First-principles data

Compound & Symmetry & Case & Theory & Remark & Result \\
\hline
Ru & P63/mmc, No. 194 & B-C interstitial pair, 96-site supercell, 3.51 Å apart, sharing 1 host neighbour, B beside 6 Ru, C beside 6 Ru & DFT-r2SCAN & not checked against measurements; may not be converged with the cell's size & binding energy of the complex (positive if association is favoured) -0.071 eV \\
Cu & Fm-3m, No. 225 & Zn-Cl complex formed by replacing two Cu atoms with one Zn and one Cl, 108-site supercell & PBEsol on rescaled r2SCAN geometries & the same calculation in r2SCAN missed its lab check on indium's pairs in Cu and Ag & binding energy (most stable structure identified, positive for attraction and negative for repulsion) 0.010 eV \\
Mo & Im-3m & Cl-H pair (Cl on Mo's site and interstitial H), 108-site supercell & DFT-r2SCAN & not checked against measurements & binding energy (most stable structure identified, positive for attraction and negative for repulsion) 0.663 eV \\